Calculated properties

amorphous Zn69Zr19In12 oxide by r2SCAN+rVV10 (remark: a learned potential made the glass) → density 5.689 g/cm3, Young's modulus of elasticity 96.3 GPa, mean coordination of the cations 4.69, bond length averaged over all bonds 2.042 angstrom, formation energy -2.08 eV/atom
amorphous Ge9Se67S24 by r²SCAN (remark: a learned potential made the glass) → ε(0) 6.79
amorphous Ge25Si9Se66 by r2SCAN with HSE06's shift (remark: a learned potential made the glass) → RI at 1550 nm 2.344
ZnO–HfO<sub>2</sub> glass (70 mol% ZnO, 30 mol% HfO<sub>2</sub>) by r2SCAN with HSE06's shift (remark: a learned potential made the glass) → RI at 633 nm 2.015
HfO<sub>2</sub>–Al<sub>2</sub>O<sub>3</sub>–ZrO<sub>2</sub> glass (67.8 mol% HfO<sub>2</sub>, 17 mol% Al<sub>2</sub>O<sub>3</sub>, 15.2 mol% ZrO<sub>2</sub>) by r2SCAN+rVV10 (remark: a learned potential made the glass) → density 7.500 g/cm3, Young's modulus of elasticity 141 GPa, mean coordination of the cations 5.94, bond length averaged over all bonds 2.049 angstrom, formation energy -3.58 eV/atom
Hf<sub>0.72</sub>Si<sub>0.18</sub>Lu<sub>0.1</sub>O<sub>1.65</sub>N<sub>0.2</sub> glass by r2SCAN with HSE06's shift (remark: a learned potential made the glass) → calculated Tauc band gap 4.49 eV, RI at 633 nm 2.067
HfO<sub>2</sub>–Nb<sub>2</sub>O<sub>5</sub>–Al<sub>2</sub>O<sub>3</sub> glass (91.9 mol% HfO<sub>2</sub>, 5.4 mol% Nb<sub>2</sub>O<sub>5</sub>, 2.7 mol% Al<sub>2</sub>O<sub>3</sub>) by r²SCAN (remark: a learned potential made the glass) → ε(0) 17.6
Nb<sub>2</sub>O<sub>5</sub>–La<sub>2</sub>O<sub>3</sub>–GeO<sub>2</sub>–Ga<sub>2</sub>O<sub>3</sub> glass (51.3 mol% Nb<sub>2</sub>O<sub>5</sub>, 15.9 mol% La<sub>2</sub>O<sub>3</sub>, 23 mol% GeO<sub>2</sub>, 9.7 mol% Ga<sub>2</sub>O<sub>3</sub>) by r2SCAN with HSE06's shift (remark: a learned potential made the glass) → calculated Tauc band gap 4.43 eV, RI at 633 nm 2.041
La<sub>2</sub>O<sub>3</sub>-Al<sub>2</sub>O<sub>3</sub> glass (molar ratio 81:19) by r2SCAN+rVV10 (remark: a learned potential made the glass) → density 5.822 g/cm3, Young's modulus of elasticity 88.8 GPa, mean coordination of the cations 6.09, bond length averaged over all bonds 2.380 angstrom, formation energy -3.60 eV/atom
Ge<sub>24</sub>As<sub>10</sub>Sb<sub>8</sub>Te<sub>58</sub> glass (at.%) by r²SCAN (remark: a learned potential made the glass) → ε(0) 27.9
SiO<sub>2</sub>-TiO<sub>2</sub> glass (molar ratio 95:5) by r2SCAN+rVV10 (remark: a learned potential made the glass) → density 2.240 g/cm3, Young's modulus of elasticity 67.0 GPa, mean coordination of the cations 4.03, bond length averaged over all bonds 1.632 angstrom, formation energy -2.99 eV/atom
SiO<sub>2</sub>–Sc<sub>2</sub>O<sub>3</sub>–MgO glass (56.5 mol% SiO<sub>2</sub>, 17.6 mol% Sc<sub>2</sub>O<sub>3</sub>, 25.9 mol% MgO) by HSE06 (remark: a learned potential made the glass) → calculated E<sub>g</sub> including tail states 5.46 eV
Al<sub>0.95</sub>Sr<sub>0.05</sub>O<sub>0.85</sub>N<sub>0.42</sub> glass by r2SCAN+rVV10 (remark: a learned potential made the glass) → density 3.185 g/cm3, Young's modulus of elasticity 173 GPa, mean coordination of the cations 4.36, bond length averaged over all bonds 1.901 angstrom, formation energy -2.56 eV/atom
SiO<sub>2</sub>–B<sub>2</sub>O<sub>3</sub>–CaO glass (67.5 mol% SiO<sub>2</sub>, 22.7 mol% B<sub>2</sub>O<sub>3</sub>, 9.8 mol% CaO) by r2SCAN+rVV10 (remark: a learned potential made the glass) → density 2.206 g/cm3, Young's modulus of elasticity 48.1 GPa, mean coordination of the cations 3.82, bond length averaged over all bonds 1.646 angstrom, formation energy -2.85 eV/atom
SiO<sub>2</sub>–Y<sub>2</sub>O<sub>3</sub> glass (87 mol% SiO<sub>2</sub>, 13 mol% Y<sub>2</sub>O<sub>3</sub>) by r²SCAN (remark: a learned potential made the glass) → ε(0) 6.41
Ta<sub>2</sub>O<sub>5</sub>–TiO<sub>2</sub>–SiO<sub>2</sub> glass (37 mol% Ta<sub>2</sub>O<sub>5</sub>, 49.3 mol% TiO<sub>2</sub>, 13.7 mol% SiO<sub>2</sub>) by r2SCAN+rVV10 (remark: a learned potential made the glass) → density 6.070 g/cm3, Young's modulus of elasticity 107 GPa, mean coordination of the cations 5.56, bond length averaged over all bonds 1.930 angstrom, formation energy -3.10 eV/atom
Si<sub>0.66</sub>Al<sub>0.34</sub>O<sub>1.05</sub>N<sub>0.52</sub> glass by r2SCAN with HSE06's shift (remark: a learned potential made the glass) → calculated Tauc band gap 5.42 eV, RI at 633 nm 1.724
Al<sub>2</sub>O<sub>3</sub>–SiO<sub>2</sub>–P<sub>2</sub>O<sub>5</sub>–TiO<sub>2</sub> glass (28.6 mol% Al<sub>2</sub>O<sub>3</sub>, 35.7 mol% SiO<sub>2</sub>, 14.3 mol% P<sub>2</sub>O<sub>5</sub>, 21.4 mol% TiO<sub>2</sub>) by r2SCAN with HSE06's shift (remark: a learned potential made the glass) → calculated Tauc band gap 4.74 eV, RI at 633 nm 1.622
Ge<sub>19</sub>Te<sub>26.7</sub>Se<sub>54.3</sub> glass (at.%) by HSE06 (remark: a learned potential made the glass) → calculated E<sub>g</sub> (without band tails) 1.90 eV
SiO<sub>2</sub>–TiO<sub>2</sub>–Al<sub>2</sub>O<sub>3</sub>–B<sub>2</sub>O<sub>3</sub> glass (50.3 mol% SiO<sub>2</sub>, 29.9 mol% TiO<sub>2</sub>, 13.8 mol% Al<sub>2</sub>O<sub>3</sub>, 6 mol% B<sub>2</sub>O<sub>3</sub>) by r²SCAN (remark: a learned potential made the glass) → ε(0) 6.55
ZrO<sub>2</sub>–HfO<sub>2</sub>–La<sub>2</sub>O<sub>3</sub> glass (47.4 mol% ZrO<sub>2</sub>, 37 mol% HfO<sub>2</sub>, 15.6 mol% La<sub>2</sub>O<sub>3</sub>) by r²SCAN (remark: a learned potential made the glass) → ε(0) 23.7
amorphous Ge31Sb12Se57 by r2SCAN with HSE06's shift (remark: a learned potential made the glass; this method failed a lab check: Tauc gap, between like materials) → calculated Tauc band gap 1.19 eV
amorphous Al38Hf33Si29 oxide by r²SCAN (remark: a learned potential made the glass) → ε(0) 9.83
amorphous In60Al40 oxide by r2SCAN with HSE06's shift (remark: a learned potential made the glass) → calculated Tauc band gap 2.81 eV, RI at 633 nm 1.933
Al<sub>2</sub>O<sub>3</sub>–B<sub>2</sub>O<sub>3</sub>–SiO<sub>2</sub>–SrO glass (44.6 mol% Al<sub>2</sub>O<sub>3</sub>, 20.7 mol% B<sub>2</sub>O<sub>3</sub>, 26.4 mol% SiO<sub>2</sub>, 8.3 mol% SrO) by r²SCAN (remark: a learned potential made the glass) → ε(0) 6.86
Mg<sub>0.57</sub>Si<sub>0.43</sub>O<sub>0.72</sub>N<sub>0.48</sub> glass by r²SCAN (remark: a learned potential made the glass) → formation energy -2.136 eV/atom
N<sub>46</sub>Si<sub>45</sub>C<sub>9</sub> glass (mass density 2.861 g cm⁻³) by r²SCAN (remark: a learned potential made the glass) → ε(0) 9.26
glassy Ni<sub>43</sub>Co<sub>28</sub>Si<sub>17</sub>B<sub>12</sub> (at.%) by r²SCAN (remark: a learned potential made the glass) → density 7.770 g/cm3, mean coordination 11.9, bond length averaged over all bonds 2.427 angstrom, formation energy -0.174 eV/atom
Ge<sub>30</sub>Te<sub>46</sub>Se<sub>24</sub> glass (at.%) by r2SCAN with HSE06's shift (remark: a learned potential made the glass; this method failed a lab check: Tauc gap, between like materials) → calculated Tauc band gap 0.778 eV
Hf<sub>0.49</sub>Al<sub>0.44</sub>Si<sub>0.07</sub>O<sub>1.12</sub>N<sub>0.44</sub> glass by r²SCAN (remark: a learned potential made the glass) → ε(0) 16.1
Si<sub>0.54</sub>La<sub>0.18</sub>Zr<sub>0.15</sub>Al<sub>0.13</sub>O<sub>1.08</sub>N<sub>0.51</sub> glass by r²SCAN (remark: a learned potential made the glass) → ε(0) 12.1
Ge<sub>5</sub>Si<sub>28</sub>Te<sub>21</sub>Se<sub>46</sub> glass (at.%) by r2SCAN with HSE06's shift (remark: a learned potential made the glass; this method failed a lab check: Tauc gap, between like materials) → calculated Tauc band gap 1.65 eV